{"compound": "Ag7Al intermetallic", "space_group": "I4/mmm, #139", "method": "LDA", "calculated VBM–CBM gap [eV]": 0.00}
{"compound": "SrSn2Ge2", "space_group": "P-3m1", "method": "MS0", "density of electronic states g(E) within roughly 0.2 eV on either side of the Fermi level [states/eV per atom]": 0.256}